First-principles data

formula  space group  system  theory  remark  result  measured
PbGe9  I-4m2  -  DFT-HSE06  -  calculated band gap 0.00 eV  -
ZnTiN2  I-42d  -  DFT-PBEsol  -  static dielectric constant 15.3  -
Co3NiAl4  Im-3m  -  PBEsol+SOC  -  density of states within about 0.2 eV of the Fermi level 0.596 states/eV per atom; largest spin moment on one atom 0.243 μB; largest orbital moment on one atom, in size 0.012 μB  -
Mg2Cd3ZnSe6  P-4m2  -  PET-MAD-S 1.6 (machine-learned potential)  -  lowest optical phonon at the zone centre (negative if imaginary) 35.17 cm⁻¹; mean lattice thermal conductivity at 300 K 6.461 W/(m K); lattice thermal conductivity across the c axis at 300 K 7.143 W/(m K); lattice thermal conductivity along the c axis at 300 K 5.097 W/(m K); mean lattice thermal conductivity at 300 K with a single isotope of each element 6.669 W/(m K)  -
Au2CdSiSe4  I-42m  -  DFT-PBEsol  -  formation energy -0.19 eV/atom  -
Cs2KWF6  Fm-3m  -  PET-MAD-S 1.6 (machine-learned potential)  -  formation energy -2.65 eV/atom  -
Zn4SSe2Te  R3m  -  PET-OMat-S (machine-learned potential)  -  shear modulus (Hill average) 25.70 GPa; Young's modulus (Hill average) 66.44 GPa; elastic constant C11 92.70 GPa; elastic constant C12 34.29 GPa; elastic constant C13 31.07 GPa; elastic constant C33 102.2 GPa  -
Ba2ScAgO4  P4/mmm  -  MACE-MPA-0 (machine-learned potential)  -  bulk modulus 81 GPa  -
MgRuGa  Pmmm  under biaxial strain of +2.4% in the (100) plane, other dimensions fixed  vdW-DF-C09  without LO-TO splitting  highest zone-center phonon 299 cm-1  -
wolframite-type InTaO4  -  ε_[010] = -1%, uniaxial  DFT-PBEsol  -  static dielectric constant 18.1  -
Ti2IrCo5  Amm2  -  DFT-r2SCAN  -  density of states within about 0.2 eV of the Fermi level 1.035 states/eV per atom  -
stibnite Sb2S3  Pnma  -  rVV10  -  formation energy -0.40 eV/atom  formation enthalpy = -36 kcal/mol, or -0.312 eV/atom (298 K)
Sc6NiRu2Ir3  C2/m  ε_[010] = +1%, uniaxial  DFT-r2SCAN  -  lowest optical phonon at the zone centre (negative if imaginary) 103.7 cm⁻¹  -
kesterite Cu2ZnGeTe4  -  -  DFT-PBEsol  -  volume 26.6 Å³/atom  -
CrAu5  Cmmm  constrained to the WAu5 lattice  PBEsol+DMFT  -  largest lasting moment of a d shell in the paramagnet 4.473 μB; largest instantaneous moment of a d shell 4.537 μB  -
ReRh2  Cmcm  at 7.5 GPa  DFT-HSE06  -  density of states within about 0.2 eV of the Fermi level 0.439 states/eV per atom  -